When an In atom (bonded to 5 O; 2.57 Å from the defect) at interstitial H (charge +1; as a hydroxyl; nearest metals Zn at 2.3 Å, Zn at 2.3 Å, In at 2.6 Å, In at 2.9 Å and In at 3.0 Å) in amorphous In-Ga-Zn oxide (In:Ga:Zn = 3:1:2) is calculated with r²SCAN (remark: such values missed their lab check, which had only other elements; a learned potential made the glass), the C_Q(¹¹⁵In) is 258 MHz and the η (EFG) is 0.34. We ran r2SCAN+rVV10 with PBEsol's Born charges and ε∞ on rutile TiO2 with 1 Sn for Ti in 8 formula units ((101) film clamped to the lattice of RuO2, space group P-1, the ideal rutile cell's axes, single domain at 0 K and fixed strain) (remark: this method missed its lab check; a very soft mode makes the permittivity uncertain normal to the film; functionals disagree on whether it's polar; for one orientation of the dopants; undoped rutile TiO2 comes out much too soft) and found that its minimum principal static relative permittivity is 140, its second-largest eigenvalue of the total (electronic + ionic) dielectric tensor is 162 and its largest principal component of the total (electronic + ionic) static dielectric tensor is 940. We ran r2SCAN-D4//ωB97X-D3(BJ) on the reaction MoO₂(NH₂)(g) + e⁻ → MoO(NH₂)(g) + O⁻(g) (remark: not checked against measurements) and found that its minimum energy thermochemically required for the reaction at 0 K is 5.30 eV. We ran PBEsol (partly with r2SCAN force constants) + T-matrix and Boltzmann transport on substitutional zirconium on the zinc site (Zr_Zn) in rhombohedral indium gallium zinc oxide [R3m] (ordered structure, charge state +2, phonon-carrier scattering neglected, defect concentration 1×10²⁰ cm⁻³, directionally averaged) (remark: the same calculation in r2SCAN missed its lab check on dopants that give free carriers; the defect's scattering is probably a little low; the real, disordered material conducts heat much less well) and found that its lattice thermal conductivity κL at 200 K is 33.9 W m⁻¹ K⁻¹, its lattice thermal conductivity κL at 400 K is 14.8 W m⁻¹ K⁻¹ and its lattice thermal conductivity κL at 600 K is 9.45 W m⁻¹ K⁻¹. When trigonal In₃Pd₂ [P3̄m1] is calculated with GGA-PBEsol (remark: not checked against measurements), the ρλ along the a axis at constant λ is 13.0 ×10⁻¹⁶ Ω m², the ρλ along the c axis at constant λ is 19.2 ×10⁻¹⁶ Ω m² and the (ρ₀λ)_avg, average over transport directions, constant mean free path is 14.6 ×10⁻¹⁶ Ω m². We ran HSE on N on O's site in amorphous In-Ga oxide (In:Ga = 1:5) (at an O site originally bonded to Ga at 1.83 Å, Ga at 1.85 Å, In at 2.13 Å) (remark: a learned potential made the glass; not checked against measurements, and a related check on crystals missed; one site in one model) and found that its trap level Et − Ev (+1/−1) is 1.87 eV. We ran PBEsol on r2SCAN+rVV10 geometries on a metal-ferroelectric-metal stack of (111)-oriented Pca2_1 Hf₀.₅Zr₀.₅O₂ and Rh(111) electrodes at zero bias (6 cation layers, ordered cation arrangement, fcc rhodium pseudomorphic to the film, single ferroelectric domain, abrupt junctions, P relative to centrosymmetric cubic fluorite) (remark: not checked against measurements) and found that its internal electric field along the film normal (positive along the polarization) is 0.6 MV/cm. We ran GGA-PBEsol on a lone Ag adatom at a step of Cu(100) whose edge runs along a close-packed row (remark: the same calculation in r2SCAN+rVV10 missed its lab check on metal adatoms) and found that its E_ads at the step foot (vs. free atom, negative = bound) is -3.153 eV. When the etch step (*Si)2(*SiH)SiH + F(g) → (*Si)2(*SiH)Si• + HF(g) (F• taking H) on Si(100)-(2×1) surface with every surface dimer terminated by one H per atom (in-plane supercell area: 1.18 nm2) is calculated with HSE06-D3(BJ)//r2SCAN+rVV10 with a ωB97M-V cluster correction (remark: not checked against measurements), the energy of reaction between the separated reactants and the separated products is -2.41 eV, the energy of the adsorbed product state with respect to the separated reactants is -2.52 eV and the desorption energy of the product molecule is 0.11 eV. We ran r²SCAN on a Ga atom (neighbours O at 1.78, 1.80, 1.91 and 1.93 Å; nearest metal Ga at 2.95 Å; 4.72 Å from the defect) at an O vacancy (charge +1; the missing O was bonded to 1 In and 2 Ga; nearest metals Ga at 1.7 Å, In at 2.1 Å, Ga at 2.6 Å, Ga at 2.6 Å and Ga at 3.4 Å) in amorphous indium gallium zinc oxide with an atomic ratio of In:Ga:Zn = 2:3:1 (remark: not checked against measurements; a learned potential made the glass; this method's Ga and In couplings were 30 to 70% too small in two measured radicals; the isotropic part lacks core polarization; this form is never the stable one in HSE06) and found that its isotropic average Tr(A)/3 of the ⁶⁹Ga hyperfine tensor is 79.9 MHz, its ⁶⁹Ga hyperfine tensor eigenvalue closest to zero is 76.5 MHz, its intermediate-magnitude principal component of the gallium-69 hyperfine interaction is 77.0 MHz and its principal ⁶⁹Ga hyperfine coupling constant of largest magnitude is 86.0 MHz. We ran transition-state theory on optB88-vdW//r2SCAN+rVV10 (no better than guessing on published processes) on the initial uptake of MoF6 with no inhibitor on amorphous WO3 with 4.1 OH per nm² (a model of tungsten's native oxide) versus amorphous Si3N4 with 4.3 NH2 and 4.3 NH per nm² (10 Pa precursor partial pressure) (remark: r2SCAN+rVV10 missed its lab check on sticking probabilities; first steps on ideal surfaces, not a film's selectivity; one patch of a glass that a learned potential made; the limits are for a further step that takes 1 s or no time; the slab has a lower form; this approach missed its lab check on selectivity; uptake on oxidised W may be too high) and found that its lower limit of the base-10 logarithm of the rate of uptake on oxidised W relative to that on Si₃N₄ at 250 °C is -7.6, its lower limit of the base-10 logarithm of the rate of uptake on oxidised W relative to that on Si₃N₄ at 400 °C is -5.7, its lower limit of the base-10 logarithm of the rate of uptake on oxidised W relative to that on Si₃N₄ at 550 °C is -5.5, its upper limit of log10 of the uptake rate on oxidised W over that on Si₃N₄ at 250 °C is 0.5, its upper limit of log10 of the uptake rate on oxidised W over that on Si₃N₄ at 400 °C is 1.8 and its upper limit of log10 of the uptake rate on oxidised W over that on Si₃N₄ at 550 °C is 2.1. When the fcc rhodium (111) junction containing 7.1 carbon atoms per square nanometre at the interface (bottom to top, close-packed rows parallel, leads twinned) is calculated with r²SCAN (remark: an idealized interface), the net areal charge of the C from Bader (QTAIM) partitioning is -4.2 e/nm². We ran r2SCAN with half a core hole on an O atom (neighbours Ga at 1.91 Å (which has 4 O), In at 2.18 Å (5 O), In at 2.29 Å (6 O), In at 2.36 Å (6 O); 3.76 Å from the defect) at an O vacancy (charge +2; the missing O was bonded to 2 In and 2 Ga; nearest metals In at 2.2 Å, Ga at 2.4 Å, In at 2.5 Å, Ga at 2.6 Å and Ga at 3.4 Å) in amorphous In-Ga oxide (In:Ga = 3:1) (remark: such values missed their lab check; a learned potential made the glass; includes a lasting rearrangement of the glass) and found that its change in oxygen K-edge X-ray absorption onset energy from that of the same atom without the defect is 0.12 eV and its O K-edge XAS centroid shift vs. the same atom in the defect-free structure is -0.28 eV. We ran r²SCAN on an O atom (neighbours Zn at 2.12 Å (which has 5 O), In at 2.13 Å (4 O), In at 2.15 Å (4 O); 2.11 Å from the defect) at an O vacancy (charge +1; the missing O was bonded to 2 In and 2 Zn; nearest metals Zn at 2.0 Å, In at 2.0 Å, In at 2.1 Å, Zn at 2.2 Å and Zn at 3.1 Å) in amorphous indium gallium zinc oxide with an atomic ratio of In:Ga:Zn = 5:1:6 (remark: not checked against measurements; a learned potential made the glass; it may ionize in a larger cell; this form is never the stable one in HSE06) and found that its ¹⁷O isotropic hyperfine coupling constant is -52.5 MHz, its smallest-magnitude principal value of the ¹⁷O hyperfine tensor is -39.1 MHz, its intermediate-magnitude principal value of the ¹⁷O hyperfine tensor is -39.8 MHz and its oxygen-17 principal hyperfine parameter A of largest magnitude is -78.5 MHz. When V_Al-mediated La_Al diffusion in aluminum nitride (path: the lowest for long-range travel within one plane, charge -3) is calculated with GGA-PBEsol (remark: not checked against measurements), the migration barrier is 3.08 eV, the migration volume ΔVm = ∂Em/∂P is 1.1 Å^3, the slope of migration energy vs. tensile biaxial strain in the (001) plane is 104 meV/%, the smallest signed change in migration barrier per unit tensile strain over all orientations, uniaxial stress along [100] is -22 meV/% and the largest (most positive) strain coefficient of the migration energy among orientations, under uniaxial tension along [100] is 74 meV/%. When the Zn–W pair (neutral atoms, isolated) (lowest-energy state found, separate α and β spatial orbitals) is calculated with scalar-relativistic r2SCAN, the number of unpaired electrons (nα − nβ) at r = 0.35 Å is 0.00, the number of unpaired electrons (nα − nβ) at r = 0.4 Å is 0.00, the number of unpaired electrons (nα − nβ) at r = 0.45 Å is 0.00, the number of unpaired electrons (nα − nβ) at r = 0.5 Å is 0.00, the number of unpaired electrons (nα − nβ) at r = 0.6 Å is 2 and the number of unpaired electrons (nα − nβ) at r = 0.7 Å is 2. We ran ωB97X-V on the reactant complex of the gas-phase ligand exchange MoF5 + Al(CH3)2Cl → MoClF4 + Al(CH3)2F (doublet) and found that its d(Al–F) for the bond formed by the reaction is 1.71 Å and its Al-F Mayer bond order (bond formed by the reaction) is 0.80. When pyrrole adsorbed on a-SiO₂ with a surface OH coverage of 4.1 per nm² (A = 1.45 nm², P = 10 Pa) is calculated with transition-state theory on HSE06-D3(BJ)//r2SCAN+rVV10 (remark: not checked against measurements; one patch of a glass that a learned potential made; the reference surface relaxed to a lower form; the slab has a lower form), the log10 of the equilibrium fractional coverage by the intact molecule at 250 °C, ignoring reactions is -3.6. We ran RPBE//rev-vdW-DF2 on CH₃CH(C)NCHCNC(CH₂)CH₂* → CH₃CH(C)NCHCNC(CH)CH₂* + H* on Ni(111) (remark: not checked against measurements) and found that its surface reaction energy ΔE, each adsorbate in its own cell is 0.59 eV. We ran ωB97M-V//ωB97X-D3(BJ) on the gas-phase dissociation HfEtCl → HfCl + C2H5 (remark: not checked against measurements; the spin-orbit correction may lower a closed shell slightly too much) and found that its bond strength (BDE, 0 K) is 2.90 eV. When an O atom (bonded to 1 In, 1 Ga and 1 Zn; 2.92 Å from the defect) at an O vacancy (charge 0; the missing O was bonded to 2 In, 1 Ga and 1 Zn; nearest metals In at 1.9 Å, In at 2.2 Å, Ga at 2.4 Å, Zn at 3.0 Å and Zn at 3.4 Å) in amorphous indium gallium zinc oxide with an atomic ratio of In:Ga:Zn = 2:1:3 is calculated with r²SCAN (remark: such values missed their lab check; a learned potential made the glass; includes a lasting rearrangement of the glass), the ¹⁷O quadrupolar coupling constant C_Q is 4.57 MHz and the η (EFG) is 0.15. When the Zr adatom on Al-terminated D023 Al3Zr(001) (bulk-truncated surface, most stable termination) is calculated with GGA-PBEsol (remark: the same calculation in r2SCAN missed its lab check on pure metals' adatoms; its lowest form is Zr on Al's site plus Al adatom; this ideal face wouldn't be stable in equilibrium), the migration barrier is 2.06 eV, the sum of formation and migration energies for diffusion, stoichiometric composition at 300 °C is 3.24 eV and the saddle-point energy relative to the unreconstructed defect is 1.03 eV. We ran RPBE + defect scattering theory on substitutional copper on the nickel site (Cu_Ni) in orthorhombic dinickel silicide [Pnma] (Ni 4c site with nearest-neighbor Si at 2.32 Å) (remark: not checked against measurements) and found that its direction-averaged residual resistivity per atomic percent in the dilute limit is 3.10 μΩ cm per at.%. We ran ωB97M-V/SMD//B3LYP-D4 on the aqueous cleavage of the Si-Si bond of SiH(OH)2-SiH3 (a cluster model of silicon) by F⁻ (3 further explicit waters, etchant at 1 mol/L, associative path) (remark: this method missed its lab check) and found that its contribution of the gas-phase electronic energy to Δ‡G at T = 25 °C is -101.8 kJ mol⁻¹, its solvation part of ΔG_act (continuum model, T = 25 °C) is 83.7 kJ mol⁻¹, its zero-point component ΔE_ZPE of the Gibbs activation energy at 25 °C is 7.1 kJ mol⁻¹, its thermal enthalpy term ΔH‡_therm of the Gibbs energy of activation at 25 °C is -0.8 kJ mol⁻¹ and its entropy term (-TΔS) of the free energy barrier at 25 °C is 53.1 kJ mol⁻¹. When substitutional defect Pt_Mo in an unsupported 2H-MoS₂ sheet one monolayer thick is calculated with dielectric-dependent range-separated hybrid r2SCAN, the favored charge state with the Fermi energy at the gap centre is 0.00 e, the upper limit of the stable charge-state range is 1 e and the stable charge state, min. is -1 e. When the gas-phase reaction RhCp(C2H4)2 + H2 → RhH(C2H4)2 + CpH is calculated with ωB97M-V//PBE0-D3(BJ) (remark: not checked against measurements), the molar enthalpy of reaction, Δ_rH_m, at 298 K is 166.3 kJ mol⁻¹, the Gibbs free energy of reaction at 298 K and 1 bar is 148 kJ mol⁻¹, the Gibbs free energy of reaction at 500 K and 1 bar is 135 kJ mol⁻¹ and the Gibbs free energy of reaction at 700 K and 1 bar is 124 kJ mol⁻¹. When the reaction O-H* + HfCp(OMe)3 → O-Hf(C5H5)(OMe)2* + MeOH (with further changes of bonds; HfCp(OMe)3 = (cyclopentadienyl)trimethoxohafnium) on TiN(111) covered by a complete O layer continuing the N sublattice, with H on one third of the O atoms (A = 0.93 nm², P = 10 Pa) is calculated with transition-state theory on rev-vdW-DF2//r2SCAN+rVV10 (remark: this method missed its lab check on sticking probabilities; an upper limit; no saddle was found), the log10 of the reactive sticking coefficient at 250 °C is 0.0. We ran RPBE on the WC(213̄4) twin GB (WC prototype) (remark: not checked against measurements) and found that its grain boundary energy is 3.794 J/m^2. When the gas-phase ion-pair formation e⁻ + Ni(CO)2(py) → Ni(CO)(py)⁻ + CO⁺ + e⁻ (py: pyridine) is calculated with r2SCAN-D4//ωB97X-D3(BJ) (remark: not checked against measurements; the double hybrid and the other functionals disagree), the minimum energy thermochemically required for the reaction at 0 K is 14.60 eV. When the gas-phase reaction Hf(CH3O)(MeCp)2(CH3) + cyclo[NHSiH2NHSiH2] → Hf(cyclo[NSiH2NHSiH2])(CH3O)(MeCp)2 + CH4 (second reactant: a molecular model of a silazane ring of two Si; surface modeled: silicon nitride) is calculated with transition-state theory with Eckart tunneling on r2SCAN-D4//ωB97X-D3(BJ) (remark: not checked against measurements; a structure keeps a stray imaginary mode), the log10 k_HPL at 100 °C (k in cm³/molecule/s) is -24.1, the log10 k_HPL at 200 °C (k in cm³/molecule/s) is -22.6, the log10 k_HPL at 300 °C (k in cm³/molecule/s) is -21.5 and the log10 k_HPL at 400 °C (k in cm³/molecule/s) is -20.7. We ran BEEF-vdW + harmonic transition-state theory on rescaled rev-vdW-DF2 geometries and vibrations on diffusion of subsurface H toward the Si-terminated IrSi(011) surface (axes b < a < c, 1.3 H atoms/nm², from its most stable site 2.15 to 4.3 Å deep to that up to 2.15 Å deep, no tunneling) (remark: not checked against measurements; a whole plane shifted sideways, so it may depend on the slab's size) and found that its lg(k/s⁻¹) at 200 °C is 8.8, its lg(k/s⁻¹) at 300 °C is 9.6 and its lg(k/s⁻¹) at 400 °C is 10.1. We ran RPBE ΔSCF on r2SCAN+rVV10 geometries on a C atom (bonded to H, 2 C and Zr; one of 5 alike) of intact adsorbed ZrCp(NMe2)3 on bare CoSi2(111), ending in a Si-Co-Si trilayer (coverage 0.91 per nm²) (remark: not checked against measurements; the hole is probably overscreened in this small cell; a charge-transfer final state, so the main line may lie higher) and found that its core-level C 1s binding-energy shift (relative to C bonded to H, 2 C and Zr in gaseous ZrCp(NMe2)3, after adding the adsorbate-free surface's work function) is 0.34 eV.